Simulation summary

compound & space group & case & functional & remark & result \\
\hline
Nb$_{5}$WC$_{3}$ & P3m1 & Ta dopant on a W site, substitution level 1/4 & vdW-DF & - & density of states within about 0.4 eV of the Fermi level 0.461 states/eV per atom \\
tetragonal silver indium sulfide & - & Ir dopant on an In site, substitution level 1/8 & r2SCAN+rVV10 & doubtful: the moment doesn't fit the electron count, so bands are partly filled on this k-mesh & net spin moment of the cell 0.880 μB; largest spin moment on one atom 0.388 μB \\
CaV$_{4}$O$_{8}$ & P1 & neutral O vacancy (site 7 of 8), supercell of 26 atoms & r2SCAN meta-GGA & - & density of states within about 0.4 eV of the Fermi level 0.308 states/eV per atom; spin polarisation near the Fermi level 99.47 %; net spin moment of the cell 14 μB; largest spin moment on one atom 1.552 μB \\
V$_{5}$MnFe$_{4}$ (110) surface & P4/mmm & 4.0 Å thin film & DFT (PBEsol) & - & work function 4.73 eV \\
FeCo2Ni2 & R-3m & (10-11) surface, 8.5 Å film & r2SCAN meta-GGA & - & surface energy 2.55 J/m2 \\
ScTaO$_{4}$ (scandium tantalate) & P2/m & ultrathin sheet, 3 monolayers & TASK & - & electron affinity 3.64 eV \\
Y$_{4}$PtCu$_{3}$ & Pmm2 & - & r2SCAN meta-GGA & - & formation energy -0.55 eV/atom \\
Sc4BBr3Cl2 & C2/m & (010) surface, 3.6 Å film & r2SCAN meta-GGA & - & ionization energy 3.11 eV \\
Zr$_{2}$Pt$_{2}$GaBi & I-42d & - & r2SCAN meta-GGA & - & lattice constant a 6.359 Å; lattice constant c 12.67 Å; density 11.04 g/cm³; mean distance to the nearest neighbour 2.685 Å; shortest distance between two atoms 2.651 Å \\
Li$_{3}$YAs$_{2}$ (10-10) surface & P-3m1 & 10.9 Å thin film & HSE06 hybrid DFT & - & surface energy 1.23 J/m2 \\
ordered Sr$_{0.2}$Ca$_{0.8}$S (100) surface & C2/m & 5.8 Å thin film & DFT (PBEsol) & - & surface energy 1.35 J/m2 \\
ordered Zr$_{0.75}$Ti$_{0.25}$O$_{2}$ & Immm & - & DFT (PBEsol) & - & volume 12.1 Å³/atom \\
GaAl3As2Sb2 & R3m & neutral Sb-on-As antisite (next to 4 Al), 32-atom cell & PBE0 & - & computed widest gap near the Fermi level 1.234 eV; computed gap between filled and empty levels 1.234 eV \\
A15 Nb3Al & Pm-3n & Sb substituting for Al, 1 in 8 & DFT (PBEsol) & - & substitution energy -0.42 eV \\
beta-copper(I) iodide & P-3m1 & ultrathin sheet, 3 monolayers & HSE06+D3 & - & cleavage energy 0.19 J/m2 \\
Fe (iron) & Fm-3m & (111) slab, 11.8 Å thin film & PBEsol+DMFT & - & largest lasting moment of a d shell in the paramagnet 1.120 μB; largest instantaneous moment of a d shell 2.137 μB; mass enhancement of the quasiparticles 2.162 \\
Pt$_{4}$Se$_{5}$STe$_{2}$ & P1 & - & r2SCAN+D3(BJ) & - & computed band gap 0.00 eV \\
CaLa$_{2}$Ag$_{6}$ (10-10) surface & P6/mmm & 7.1 Å thin film & r2SCAN meta-GGA & - & mean distance to the nearest neighbour 2.910 Å; distance between the film's outermost nuclei 4.891 Å; shortest distance between two atoms 2.765 Å \\
W$_{2}$Co$_{3}$Ni$_{3}$ & R32 & - & MACE-MPA-0 (machine-learned potential) & - & elastic constant C44 98.22 GPa; Poisson's ratio (Hill average) 0.369; longitudinal speed of sound in a polycrystal 5.514 km/s; transverse speed of sound in a polycrystal 2.513 km/s; elastic Debye temperature 367.7 K \\
MgZn$_{5}$SeTe$_{5}$ & P3m1 & neutral Zn self-interstitial, supercell of 36 atoms & HSE06 hybrid DFT & - & computed widest gap near the Fermi level 1.811 eV; computed gap between filled and empty levels 1.811 eV \\
RuIr4 & I4/m & (110) surface, 17.1 Å film & MACE-MPA-0 (machine-learned potential) & - & surface energy 3.11 J/m2 \\
TiMo$_{5}$Pt$_{2}$ & P-4m2 & - & HISS & - & density of states within about 0.4 eV of the Fermi level 0.754 states/eV per atom \\
SnGe4STe2Se2 & Pm & - & PET-OMat-S (machine-learned potential) & - & volume 26.8 Å³/atom \\
Ca$_{3}$Y$_{3}$AsP$_{2}$S$_{3}$ & Cm & - & r2SCAN+rVV10 & - & formation energy -2.13 eV/atom \\